{"compound": "rhombohedral Nb3W2Mo2 intermetallic", "space_group": "R-3m", "system": "(10-11) surface plane, 7.7 Å slab", "method": "HSE", "remark": "doubtful: it includes the strain energy of another functional's geometry", "surface formation energy [J/m^2]": 3.52}
{"compound": "trigonal La3Pd6Zn2Al intermetallic", "space_group": "P-3m1", "system": "(10-10) surface plane, 9.8 Å slab", "method": "HSE", "remark": "doubtful: it includes the strain energy of another functional's geometry", "surface formation energy [J/m^2]": 1.06}
{"compound": "BaAg4As2", "space_group": "P42/mnm", "system": "(001) surface, 8.6 Å film", "method": "HSE", "remark": "doubtful: it includes the strain energy of another functional's geometry", "surface formation energy [J/m^2]": 0.61}
{"compound": "PdAg3", "space_group": "P63/mmc", "system": "(10-10) surface, 9.8 Å film", "method": "HISS", "remark": "doubtful: it includes the strain energy of another functional's geometry", "surface formation energy [J/m^2]": 0.91}
{"compound": "Pt2Si3", "space_group": "P63/mmc", "system": "(10-10) surface, 10.1 Å film", "method": "SG4", "remark": "doubtful: it includes the strain energy of another functional's geometry", "surface formation energy [J/m^2]": 2.07}
{"compound": "monoclinic lithium calcium iodide (Li2CaI4)", "space_group": "C2/m", "system": "(110) surface plane, 4.3 Å slab", "method": "LDA", "remark": "doubtful: it includes the strain energy of another functional's geometry", "surface formation energy [J/m^2]": 0.23}
{"compound": "trigonal Hf3ScC2S2", "space_group": "P3m1", "system": "(11-20) surface plane, 8.4 Å slab", "method": "HSEsol", "remark": "doubtful: it includes the strain energy of another functional's geometry", "surface formation energy [J/m^2]": 2.56}
{"compound": "Cd2Hg2ZnS5", "space_group": "Cm", "system": "(010) surface, 4.1 Å film", "method": "HSE", "surface formation energy [J/m^2]": 0.24}
{"compound": "orthorhombic barium strontium oxide (BaSr2O3)", "space_group": "Immm", "system": "(100) surface plane, 5.5 Å slab", "method": "MACE-MPA-0+D3(BJ) (machine-learned potential)", "surface formation energy [J/m^2]": 1.31}
{"compound": "tetragonal scandium hafnium nitride (ScHfN2)", "space_group": "P4/mmm", "system": "(110) surface plane, 4.5 Å slab", "method": "PET-OMat-S (machine-learned potential)", "surface formation energy [J/m^2]": 1.26}
{"compound": "orthorhombic MgCaSrAsSb", "space_group": "Cmc21", "system": "(100) surface plane, 6.7 Å slab", "method": "PET-MAD-S 1.6 (machine-learned potential)", "surface formation energy [J/m^2]": 0.91}
{"compound": "RbLaSe2", "space_group": "R-3m", "system": "(11-20) surface, 8.8 Å film", "method": "GGA-PBEsol", "surface formation energy [J/m^2]": 0.57}